{"compound": "C6H12CuN2O8", "space_group": "P-1, No. 2", "method": "DFT (LDA)", "highest spin magnetic moment among all atomic sites [μB]": 0.538}
{"compound": "Na2MnF6", "space_group": "P-31m, No. 162", "system": "AFM, alternating (10-10) planes", "method": "DFT-HSE06", "highest spin magnetic moment among all atomic sites [μB]": 2.662, "energy relative to the FM-initialized state [meV per Mn atom]": -0.02}